{"compound": "H-terminated Si0.5Ge0.5(100)-(2×1) (one H per dimer atom) after addition of 2.4 HCl per nm²", "system": "recoil ejection of GeH2 from the surface, outward momentum normal to the surface imparted to the entire GeH2 moiety, attached via 2 Ge–Ge bonds with its Ge lying 3.11 Å beneath the topmost atom, 1.22 nm² simulation cell, 0 K", "method": "r2SCAN", "remark": "Bader's method divides the host's own bonds unreliably", "Bader charge of the kicked Ge (before the kick) [e]": 0.57, "mean Bader charge of the Ge bonded to it (before the kick) [e]": -0.01}